Computed values

Compound & System & Theory & Result \\
\hline
gaseous SbCl5⁻ & doublet, anion of: antimony pentachloride & ωB97X-D3(BJ) & shortest Sb-Cl distance (center to ligand) 2.324 Å; longest Sb-Cl distance (center to ligand) 2.450 Å; smallest Cl-Sb-Cl angle 89 degrees; largest Cl-Sb-Cl angle 171 degrees \\
gaseous SbCl2(NHMe)⁻ & doublet, anion of: dichloro(methylamido)antimony & ωB97X-D3(BJ) & shortest Sb-Cl distance (center to ligand) 2.583 Å; longest Sb-Cl distance (center to ligand) 2.639 Å; Sb-N distance 2.026 Å; Cl-Sb-Cl angle 172 degrees; smallest Cl-Sb-N angle 83 degrees; largest Cl-Sb-N angle 89 degrees \\
gaseous SbCl2(NHtBu) & - & PBE0-D3(BJ) & shortest Sb-Cl distance (centre to ligand) 2.348 Å; longest Sb-Cl distance (centre to ligand) 2.389 Å; Sb-N distance (centre to ligand) 1.987 Å; intrinsic atomic orbital charge on the central Sb 1.10 e; Bader charge on the central Sb 1.62 e \\
gaseous SbCl3(OMe2) & - & PBE0-D3(BJ) & shortest Sb-Cl distance (centre to ligand) 2.351 Å; longest Sb-Cl distance (centre to ligand) 2.364 Å; Sb-O distance (centre to ligand) 2.711 Å; intrinsic atomic orbital charge on the central Sb 1.09 e; Bader charge on the central Sb 1.65 e \\
gaseous SbCl3(OH2)⁻ & doublet, in loosely held pieces, anion of: aquatrichloroantimony & ωB97X-D3(BJ) & shortest Sb-Cl distance 2.376 Å; Sb-O distance 4.655 Å \\